Calculated properties

The metal atom (of those within 4 Å) whose 1s level changes most at interstitial H (charge +1) in amorphous In-Ga-Zn oxide (In:Ga:Zn = 2:1:2) was studied in HSE06 on r2SCAN geometries (remark: such values missed their lab check, which had only other elements; a learned potential made the glass; some sites include a lasting rearrangement of the glass), where its size of the quadrupole coupling C_Q of ¹¹⁵In (mean over 12 sites where that is In) equals 240 MHz, its size of the quadrupole coupling C_Q of ¹¹⁵In (lowest of 12 sites where that is In) equals 142 MHz, its size of the quadrupole coupling C_Q of ¹¹⁵In (highest of 12 sites where that is In) equals 402 MHz, its scatter (1σ) of the size of the quadrupole coupling C_Q of ¹¹⁵In (over 12 sites where that is In) equals 83 MHz, its size of the quadrupole coupling C_Q of ¹¹⁵In (mean over the 6 sites where it's bonded to 5 O) equals 280 MHz and its size of the quadrupole coupling C_Q of ¹¹⁵In (mean over the 5 sites where it's bonded to 6 O) equals 193 MHz.
The reaction Si-N + HBr → Si-Br + H-N of one molecule with one Si-N bond in a-Si₄O₅N₂ (N bound to 3 Si is displaced from Si with 2 O and 2 N ligands, at a single representative 1.73 Å bond forming Si–N–Si angles of 123° and 125°) was studied in PBE0-D3(BJ) on r2SCAN+rVV10 geometries (remark: a learned potential made the glass; the attacked bond doesn't fully break), where its theoretical gap of the cell at Γ (at the transition state) equals 5.87 eV and its theoretical gap of the cell at Γ (in the product) equals 6.04 eV.